Calculated properties

HISS+SOC run on KIrSe2 [R3m] finished: calculated energy gap = 2.42 eV
HSEsol run on La₂TmO₄I [P4/mmm] (remark: doubtful) finished: calculated energy gap = 3.69 eV
LDA run on Au₅W [R32] finished: calculated energy gap = 0.00 eV
HISS run on SnNi [P6₃/mmc] finished: calculated energy gap = 0.00 eV
PBEsol run on MgSeO₄ [Cmcm], constrained to the MgMoO₄ lattice finished: calculated energy gap = 2.83 eV
HSE06 run on Sr2LaFe3O9 [P-3m1] finished: calculated energy gap = 0.00 eV
TPSS run on Al2GaSb3 [R3] finished: calculated energy gap = 0.51 eV
sX-LDA run on MgCN2 [R-3m], -2.4% uniaxial strain along [11-20] finished: calculated energy gap = 4.54 eV